We ran rev-vdW-DF2 on breakdown of MoO(C$_{2}$H$_{4}$)F$_{3}$ already adsorbed on molybdenum (110) into MoOF$_{3}$* and C$_{2}$H$_{4}$* and found that its Mo-C distance in the transition state (breaking bond) is 2.54 Å, its magnitude of the transition state's imaginary frequency (rigid slab) is 60 cm-1, its net Bader charge on the adsorbate in the transition state is -2.26 e and its zero-point correction to the forward barrier is -0.03 eV.